- Ba-In compound BaIn2 [No. 191]: DFT-LDA volume 33 Å³ per atom
- Cu2HgSiSe3S [Cm]: evGW0@r²SCAN computed band gap 0.7 eV
- tantalum cobalt phosphide Ta4CoP [No. 97]: HISS volume 15 Å³ per atom
- Rh-Pt compound Rh3Pt [No. 221]: TM volume 14 Å³ per atom
- silver yttrium bismuth telluride Ag2YBiTe4 [No. 10]: r2SCAN meta-GGA energy of formation -0.6 eV per atom
- Sr-Ca-Pt-Zn compound SrCaPt3Zn [No. 160]: r2SCAN meta-GGA energy of formation -0.9 eV per atom
- indium tantalum fluoride InTaF6 [No. 225]: r2SCAN meta-GGA (remark: doubtful: two programs disagree under PBEsol) mean distance from the In site to its 6 nearest neighbours 2.777 Å
- strontium gold oxide Sr2AuO4 [No. 139]: PBEsol+D3(BJ) energy of formation -1.8 eV per atom
- Ti6CN5 [No. 164]: r²SCAN+SOC energy of formation -1.8 eV per atom
- Pd5SnSi [P4/mmm]: DFT (PBEsol) density of states within about 0.2 eV of the Fermi level 0.140 states/eV per atom
- cesium actinium fluoride CsAcF4 [No. 123], uniaxial strain ε = +1% along [001]: HSEsol computed band gap 7.9 eV
- GaSeI [C2/m]: evGW@r²SCAN computed band gap 3.0 eV
- Zr-Au-In compound ZrAuIn [No. 216], (111) biaxial strain, ε = -1.5%: HSE06 hybrid DFT computed band gap 0.6 eV
- Ti2CS [R3m], on the lattice of Hf2CS: WC (remark: doubtful: the average over energy may be far from the value at the Fermi level itself, and can even change the other way) density of states within about 0.2 eV of the Fermi level 0.263 states/eV per atom
- Ti-Mo-Pd compound Ti4MoPd [No. 123]: DFT (PBEsol) energy of formation -0.3 eV per atom
- Ni-In compound NiIn2 [No. 225], (001) biaxial strain, ε = +1%: r²SCAN+rVV10 volume 19 Å³ per atom